First-principles data

compound	symmetry	case	method	result
GeSn7	P-43m	-	PBEsol	average volume per atom 33.1 Å³ per atom
Ca2AlSb	Amm2, No. 38	-	PET-OMAD-S (machine-learned potential)	formation energy -0.62 eV/atom
GaB4N5	R3m, No. 160	+2% (10-10) biaxial strain	GFN1-xTB (tight binding)	total energy per atom referenced to zero strain 11.22 meV per atom; average of the two in-plane principal stresses (tension taken as positive) 12.33 GPa
HgClI	P-4m2, No. 115	-	PBE+D3(BJ)	bulk modulus B 16 GPa